Pd$_{3}$PtGe$_{4}$ (Pm, #6); DFT (r2SCAN); softest optical mode frequency at q = 0 (negative if unstable): 76.08 1/cm